Within AM05, neutral V(Al) (site 2 of 2) in dhcp aluminum in P63/mmc, #194 (calculated in a cell of 48 atoms) (remark: doubtful) is found to have a density of states within about 0.4 eV of the Fermi level of 0.412 states/eV per atom.
Al substituting for Si (site 4 of 5) in Sn3Si5 in P1 (1 in 20) was studied in DFT-PBEsol, where its lattice constant a equals 4.074 Å, its lattice constant b equals 7.153 Å, its lattice constant c equals 7.254 Å, its mean distance from the doped site to its 4 nearest neighbours equals 2.558 Å and its change in volume per atom equals 0.238 %.
rhombohedral CaMgS2 in R-3m, #166 was studied in PBE+D3, where its calculated band gap equals 2.77 eV.
Within DFT-PBEsol, the (1 1 0) surface plane of cubic magnesia in Fm-3m, #225 (film thickness 6.0 Å) is found to have a surface energy of 2.31 J/m². When MgO (Fm-3m) is measured, the surface energy is 1.2 J/m² (single crystal, solid-vapour).
Ga(Zn) in cubic ZnN2O6 in Pa-3, #205 (1 of 4 replaced) was studied in DFT-PBEsol, where its lattice constant a equals 7.450 Å, its mean distance from the doped site to its 6 nearest neighbours equals 2.002 Å and its change in volume per atom equals -1.781 %.
monoclinic PdNiGe2 in P21/m, #11 was studied in DFT-PBEsol, where its shortest distance between two atoms equals 2.325 Å.
Ti3Co2PdGe3 in Amm2 was studied in DFT-PBEsol, where its density equals 7.755 g/cm³, its mean distance to the nearest neighbour equals 2.444 Å, its lattice constant a equals 3.723 Å, its lattice constant b equals 10.57 Å, its lattice constant c equals 6.373 Å and its mean distance from Pd to its 4 nearest neighbours equals 2.487 Å.
Within DFT-r2SCAN, a sheet of HfNbSe4 is found to have a density of states within about 0.4 eV of the Fermi level of 0.407 states/eV per atom.
A sheet of monoclinic ZrSnS4 in P2/m, #10 (3-layer) was studied in DFT-HSE06, where its electron affinity equals 6.21 eV.
Within PET-MAD-S 1.6 (machine-learned potential), the (0 0 1) surface plane of cubic MgAl in Fd-3m, #227 (film thickness 4.2 Å) is found to have a surface energy of 0.90 J/m².
Cl(Te) in trigonal Cd2Zn2S3Te in P3m1, #156 (1 of 4 replaced) was studied in DFT-PBE, where its lattice constant a equals 4.078 Å, its lattice constant c equals 13.90 Å, its mean distance from the doped site to its 4 nearest neighbours equals 2.746 Å and its change in volume per atom equals -1.146 %.
Within PET-OMat-S+D3(BJ) (machine-learned potential), a sheet of rhombohedral Ta2Mo2O11 in R-3m, #166 (layer count 1) is found to have a cleavage energy of 0.42 J/m².
Within DFT-PBEsol, neutral Mo(Hf) in cubic Laves phase HfMo2 (calculated in a cell of 24 atoms) is found to have a mean outward shift of the defect site's first shell of neighbours of -0.015 Å and a largest shift of a host atom of 0.018 Å.
The (11-20) surface plane of trigonal MgHgZnTe3 in P3m1, #156 (film thickness 11.2 Å) was studied in DFT-PBEsol, where its surface energy equals 0.26 J/m².
Within MACE-MPA-0 (machine-learned potential), cubic ZnCd3O4 in Pm-3m, #221 is found to have a shear modulus (Hill average) of 47.41 GPa, a Young's modulus (Hill average) of 126.9 GPa, a Poisson's ratio (Hill average) of 0.339, a longitudinal speed of sound in a polycrystal of 5.078 km/s, a transverse speed of sound in a polycrystal of 2.508 km/s and an elastic Debye temperature of 357.9 K.
Se(S) in vysotskite (palladium(II) sulfide) in P42/m, #84 (1 of 16 replaced) was studied in BLYP, where its calculated gap between filled and empty levels equals 0.000 eV.
A (010) film of NiSi2P3 (≈11-Å-thick layer, indices in the ordered crystal's lattice basis) was studied in DFT-PBEsol, where its work function equals 5.54 eV.
Within DFT-PBEsol, trigonal ScAl3N4 in P3m1, #156 is found to have a volume of 11.3 Å³ per atom.
Within DFT-PBE, the (11-20) surface plane of rhombohedral Cd2Zn3Se2Te3 in R3m, #160 (film thickness 4.4 Å) is found to have a calculated band gap of 2.11 eV.
monoclinic SnPbSi4Ge6 in Pm, #6 was studied in DFT-r2SCAN, where its formation energy equals 0.10 eV per atom.
Within DFT-PBEsol, Pd(Pt) (site 3 of 4) in monoclinic NbMoPt4Si6 in Pm, #6 (1 of 8 replaced) is found to have a density of states within about 0.4 eV of the Fermi level of 0.229 states/eV per atom.
The (1 0 0) surface plane of tetragonal Y3Ag2 in P4/mbm, #127 (film thickness 4.2 Å) was studied in DFT-PBE, where its density of states within about 0.2 eV of the Fermi level equals 1.440 states/eV per atom.
Within SevenNet-0 (machine-learned potential), orthorhombic InAg3O2 in Pmma, #51 (remark: doubtful: it relaxed to a cell whose proportions differ from the given one's by over 8%) is found to have a volume of 19.2 Å³ per atom.
The (0 0 1) surface plane of orthorhombic Hf2TiN3 in Immm, #71 (film thickness 14.0 Å) was studied in DFT-PBEsol, where its mean distance to the nearest neighbour equals 2.148 Å, its distance between the film's outermost nuclei equals 12.33 Å and its shortest distance between two atoms equals 2.046 Å.